Calculations on mobile electrons in Ca5As3F (No. 140) with r2SCAN+SOC yield a thermopower at 900 K for a doping level of 1e+18 cm⁻³ of -682 μV/K, a thermopower at 900 K for a doping level of 1e+19 cm⁻³ of -488 μV/K, a thermopower at 900 K for a doping level of 1e+20 cm⁻³ of -293 μV/K and a thermopower at 900 K for a doping level of 1e+21 cm⁻³ of -119 μV/K.

With HSE06+SOC, we obtain for holes in Li3VO4·8H2O (P1) (remark: The holes are so heavy that they may hop rather than move in bands, which the calculation assumes) a thermopower at 900 K for a doping level of 1e+18 cm⁻³ of 847 μV/K, a thermopower at 900 K for a doping level of 1e+19 cm⁻³ of 649 μV/K, a thermopower at 900 K for a doping level of 1e+20 cm⁻³ of 450 μV/K and a thermopower at 900 K for a doping level of 1e+21 cm⁻³ of 250 μV/K.

With HSE06+SOC, we obtain for holes in CsK2Sc(PO4)2 (No. 164) a thermopower at 900 K for a doping level of 1e+18 cm⁻³ of 852 μV/K, a thermopower at 900 K for a doping level of 1e+19 cm⁻³ of 653 μV/K, a thermopower at 900 K for a doping level of 1e+20 cm⁻³ of 455 μV/K and a thermopower at 900 K for a doping level of 1e+21 cm⁻³ of 255 μV/K.

With HSE06+SOC, we obtain for electrons in Zn5TeSe4 (R3m) a thermopower at 900 K for a doping level of 1e+18 cm⁻³ of -384 μV/K, a thermopower at 900 K for a doping level of 1e+19 cm⁻³ of -197 μV/K and a thermopower at 900 K for a doping level of 1e+20 cm⁻³ of -66 μV/K.

With r2SCAN+SOC, we obtain for electrons in Al2GeS (I-42d) a thermopower at 900 K for a doping level of 1e+18 cm⁻³ of -593 μV/K, a thermopower at 900 K for a doping level of 1e+19 cm⁻³ of -396 μV/K, a thermopower at 900 K for a doping level of 1e+20 cm⁻³ of -212 μV/K and a thermopower at 900 K for a doping level of 1e+21 cm⁻³ of -79 μV/K.

With HSE06+SOC, we obtain for mobile electrons in Ba3MoO6 (No. 148) a thermopower at 900 K for a doping level of 1e+18 cm⁻³ of -754 μV/K, a thermopower at 900 K for a doping level of 1e+19 cm⁻³ of -555 μV/K, a thermopower at 900 K for a doping level of 1e+20 cm⁻³ of -357 μV/K and a thermopower at 900 K for a doping level of 1e+21 cm⁻³ of -166 μV/K.

With r2SCAN+SOC, we obtain for holes in KAlMo2O8 (P-3m1) a thermopower at 900 K for a doping level of 1e+18 cm⁻³ of 839 μV/K, a thermopower at 900 K for a doping level of 1e+19 cm⁻³ of 641 μV/K, a thermopower at 900 K for a doping level of 1e+20 cm⁻³ of 443 μV/K and a thermopower at 900 K for a doping level of 1e+21 cm⁻³ of 250 μV/K.

Calculations on electrons in BaCa2MgSi2O8 (P-3) with HSE06+SOC yield a thermopower at 900 K for a doping level of 1e+18 cm⁻³ of -526 μV/K, a thermopower at 900 K for a doping level of 1e+19 cm⁻³ of -330 μV/K and a thermopower at 900 K for a doping level of 1e+20 cm⁻³ of -151 μV/K.

Calculations on holes in Na2AuAs (No. 63) with r2SCAN+SOC (remark: The undoped crystal's own electrons and holes change the coefficient by 10 μV/K or more up to 10¹⁹ per cm³ at 600 K and up to 10¹⁹ at 900 K, and the second set's often at heavier doping and lower temperature too. Those values, of which some even have their sign reversed, hang on the gap, and on giving electrons and holes the same relaxation time. r2SCAN usually makes a gap too narrow. HSE06 gives these bands a gap of 0.69 eV) yield a thermopower at 900 K for a doping level of 1e+18 cm⁻³ of -78 μV/K, a thermopower at 900 K for a doping level of 1e+19 cm⁻³ of 147 μV/K, a thermopower at 900 K for a doping level of 1e+20 cm⁻³ of 268 μV/K and a thermopower at 900 K for a doping level of 1e+21 cm⁻³ of 100 μV/K.

With r2SCAN+SOC, we obtain for holes in Y(SeO4)F (C2/m) (remark: The holes are so heavy that they may hop rather than move in bands, which the calculation assumes) a thermopower at 900 K for a doping level of 1e+18 cm⁻³ of 863 μV/K, a thermopower at 900 K for a doping level of 1e+19 cm⁻³ of 664 μV/K, a thermopower at 900 K for a doping level of 1e+20 cm⁻³ of 466 μV/K and a thermopower at 900 K for a doping level of 1e+21 cm⁻³ of 268 μV/K.

Calculations on electrons in Cs2LiAl3F12 (R-3m) with HSE06+SOC yield a thermopower at 900 K for a doping level of 1e+18 cm⁻³ of -547 μV/K, a thermopower at 900 K for a doping level of 1e+19 cm⁻³ of -350 μV/K and a thermopower at 900 K for a doping level of 1e+20 cm⁻³ of -166 μV/K.

With r2SCAN+SOC, we obtain for holes in Mo2TeSe2S (P3m1) (remark: The undoped crystal's own electrons and holes change the coefficient by 10 μV/K or more up to 10²⁰ per cm³ at 300 K, up to 10²⁰ at 600 K and up to 10²¹ at 900 K, and the second set's often at heavier doping and lower temperature too. Those values hang on the overlap, and on giving electrons and holes the same relaxation time. r2SCAN can close a real gap. HSE06 gives these bands no gap) a thermopower at 900 K for a doping level of 1e+18 cm⁻³ of 3 μV/K, a thermopower at 900 K for a doping level of 1e+19 cm⁻³ of 5 μV/K, a thermopower at 900 K for a doping level of 1e+20 cm⁻³ of 24 μV/K and a thermopower at 900 K for a doping level of 1e+21 cm⁻³ of 60 μV/K.